compound & symmetry & functional & V/N [A^3/atom] \\
\hline
Fe$_3$NiGa$_{12}$ intermetallic & Amm2 & MACE-MPA-0 (machine-learned potential) & 15.9 \\